Within r2SCAN meta-GGA, a sheet of Sb6SSe4Te4 is found to have a ΔH_f of -0.19 eV per atom.

NiPt₈Fe₇ (Cmmm) was studied in AM05 (remark: doubtful: it includes the strain energy of another functional's geometry), where its ΔH_f equals -0.19 eV per atom.

NbCu₂SbO₆ (R-3) was studied in SevenNet-0 (machine-learned potential), where its ΔH_f equals -1.42 eV per atom.

Ni2GeSi (P21/m) was studied in DFT (PBEsol), where its ΔH_f equals -0.48 eV per atom.

Within SCAN, Fe₂BiSbO₆ (Cm) (remark: doubtful: it includes the strain energy of another functional's geometry) is found to have a ΔH_f of -1.44 eV per atom.

TaCu (R-3m) was studied in DFT (PBEsol) (remark: doubtful: it includes the strain energy of another functional's geometry), where its ΔH_f equals 0.27 eV per atom.

Eu2Cu4GeSi3 (P4mm) was studied in PBE+U, where its ΔH_f equals -0.40 eV per atom.

SnZrCa₂O₆ (Amm2) was studied in DFT (PBEsol), where its ΔH_f equals -2.77 eV per atom.